## H interstitial near the HfSiO4–Si(001) interface, 0.2 Å into the amorphous HfSiO4 from interface 1, the upper (001) face of Si against HfSiO4, bonded to 1 Hf + 1 Si at charge +1, bonded to 1 Si at charge -1
HSE06 results
remark: one site in one model; shallow levels aren't counted; includes a wider rearrangement of the stack
Fermi-level-independent charge state within the band gap of Si: 1 e